Computed values

We ran PET-OMat-S (machine-learned potential) on HfTiAg4Al2 (P-6m2) and found that its shear modulus (Hill average) is 42.51 GPa, its Young's modulus (Hill average) is 112.8 GPa, its elastic constant C11 is 159.2 GPa, its elastic constant C12 is 87.13 GPa, its elastic constant C13 is 73.16 GPa and its elastic constant C33 is 193.2 GPa.